Calculated properties

- Cu2O(100) with 5.6 bridging OH per nm² (a model of copper's native oxide) versus amorphous SiO2 with 4.1 OH per nm², initial uptake of MoCl5 after the inhibitor (dimethylamino)trimethylsilane (100 Pa; a full layer wherever it stays), precursor at 10 Pa: transition-state theory on HSE06-D3(BJ)//r2SCAN+rVV10 (no better than guessing on published processes) (remark: r2SCAN+rVV10 missed its lab check on sticking probabilities; first steps on ideal surfaces, not a film's selectivity; one patch of a glass that a learned potential made; the slab has a lower form; this approach missed its lab check on selectivity; uptake on oxidised Cu is rough) log10 of the uptake rate ratio, surface-oxidized Cu versus SiO2, 250 °C -2.4
- the gas-phase dissociative electron attachment e⁻ + PbH3 → PbH2 + H⁻: PBE0-D3(BJ)//ωB97X-D3(BJ) (remark: not checked against measurements) thermodynamic energy threshold E_thr at 0 K 0.75 eV
- dissociation of adsorbed MoOCl4 into adsorbed MoOCl3 and Cl on Mo/N-terminated β-Mo2N(001): rev-vdW-DF2 (remark: it probably has a faster way to split) Mo–Cl distance in the transition state, breaking bond 3.17 Å, rigid-slab imaginary frequency at the first-order saddle point, given as a positive number 75 cm^-1, net Bader charge on the adsorbate in the activated complex -1.53 e, ZPE correction to the forward barrier -0.01 eV
- gas-phase dissociation Si(vinyl)4 → Si(vinyl)3 + C2H3: B2GP-PLYP-D3(BJ)//ωB97X-D3(BJ) (remark: not checked against measurements) 0 K bond dissociation energy 4.11 eV
- gaseous CrO2Me2, name: dimethyldioxochromium: CCSD(T)//ωB97X-D3(BJ) (remark: not checked against measurements; a large triples correction) electron affinity at the fixed neutral geometry 1.79 eV, first VDE of the corresponding monoanion 2.64 eV
- aqueous half-reaction [Co(OH)3(H2O)3] + e⁻ ⇌ [Co(OH)3(H2O)]⁻ + 2 H2O: PBE0-D3(BJ)/SMD//B3LYP-D4 with no outer waters and a literature proton hydration energy (remark: the same calculation in ωB97M-V/SMD missed its lab check; the method's mean absolute error on like measurements is 0.38 V) E°_red (vs. SHE) 1.16 V
- bare (0001)-oriented ruthenium surface, C atom (bonded to O, and to Ru of the surface) of intact adsorbed CO, surface coverage 0.99 nm⁻²: RPBE ΔSCF on r2SCAN+rVV10 geometries carbon 1s electron binding energy below the Fermi level after calibration against a single experimental peak 285.44 eV
- reaction 3 [AlH(CH3)2]2(g) + 1/2 [ScCl3]2(g) → Al3Sc(s) + 3 Al(CH3)2Cl(g) + 6 CH4(g): ωB97M(2) with measured sublimation enthalpies and rev-vdW-DF2's formation energy of the solid (remark: the same calculation in ωB97M-V missed its lab check) ΔHr at 298 K -1.90 eV
- gaseous Ga(NEtMe)2, name: bis(ethylmethylamido)gallium: ωB97X-D3(BJ) Hirshfeld atomic charge of Ga 0.34 e, least positive Hirshfeld charge on one ethylmethylamido ligand -0.18 e, most positive Hirshfeld charge on one ethylmethylamido ligand -0.16 e, Hirshfeld spin population ρ_spin(Ga) 0.69, lowest Hirshfeld spin population on one ethylmethylamido ligand 0.14, highest Hirshfeld spin population on one ethylmethylamido ligand 0.17
- aqueous SiH(SiH3)2-H + HF2⁻ reaction (Si-H cleavage, Si cluster model), associative pathway, 2 additional explicit waters, etchant concentration 1 mol/L: ωB97M-V/C-PCM//B3LYP-D4 (remark: this method missed its lab check; the change with temperature is unreliable) log10 of the Eyring rate constant per bond (s⁻¹) at 80 °C and 1 M etchant 0.0
- monoclinic ZrO2(-111) ALD starting surface with 4.5 bridging hydroxyls (OH) per nm², reaction O-H* + BCl3 → O-BCl2* + HCl (first ligand exchange), 1.33 nm² simulation cell: r2SCAN+rVV10 (remark: this method missed its lab check on barriers) energy barrier measured from the adsorbed state 1.15 eV, ΔETS with reactants at infinite separation as reference -1.17 eV, Ea,rev (from an intermediate) 1.82 eV
- SiClF adsorbed on Si-terminated IrSi(011) (axes b < a < c): rev-vdW-DF2 (remark: this method missed its lab check) energy of formation from HF(g), SiH4(g), HCl(g) and H2(g) -3.57 eV
- In-Ga-Zn oxide (amorphous, 5:1:6 metal atomic ratio), O atom (bonded to 1 Ga and 2 Zn; to 1 In, 1 Ga and 2 Zn without the defect; 3.75 Å from the defect) at an O vacancy holding one H (charge -1; as H on metal; the missing O was bonded to 2 In and 2 Zn; nearest metals Zn at 2.0 Å, Zn at 2.1 Å, In at 2.1 Å, In at 2.3 Å and In at 3.7 Å): DFT (r2SCAN) (remark: such values missed their lab check; a learned potential made the glass; metals trap two of the electrons, and in HSE06 such forms are almost never as stable as charge +1; includes a lasting rearrangement of the glass) ¹⁷O NMR quadrupolar coupling parameter C_Q 4.28 MHz, EFG asymmetry parameter η 0.33
- monoclinic indium gallium zinc oxide (InGaZnO4) (P2/m), defect pair of the H interstitial and an O interstitial (H_{i}–O_{i}), Ga and Zn ordered in rows, charge +1, on the O site with 1 Ga at 1.94 Å and 3 In at 2.21 to 2.23 Å, atom: Zn with 4 O at 1.91 to 1.99 Å, 3.6 Å from the defect: HSE06 ΔSCF on r2SCAN geometries (remark: such values missed their lab check, which had only other elements) Zn 2p core-level shift relative to the perfect crystal 0.61 eV
- monoclinic (P21/c) ZrO2 with Y on 12.5% of the cation sites and Ta on 12.5% of the cation sites, stress-free, one quasi-random Zr24Y4Ta4O64 cell: r2SCAN+rVV10 orientationally averaged static dielectric constant, clamped cell 20.4, smallest eigenvalue of the static εr tensor at zero strain change 16.3, intermediate principal low-frequency dielectric constant at constant strain, ionic plus electronic 21.6, largest principal static εr at constant strain 23.4
- amorphous Si3N4 with 4.3 NH2 and 4.3 NH per 100 Å² of surface, reaction N-H* + Ru(EtCp)2 → N-Ru(EtCp)* + EtCpH (Ru(EtCp)2 = bis(ethylcyclopentadienyl)ruthenium), 1.16 nm² periodic slab model: HSE06-D3(BJ)//r2SCAN+rVV10 (remark: not checked against measurements; its edge-sharing tetrahedra may be unusually reactive; one patch of a glass that a learned potential made; the slab has a lower form) energy of the adsorbed products relative to the separated reactants 1.16 eV, E(separated products) − E(separated reactants) 1.69 eV, gaseous product desorption energy 0.54 eV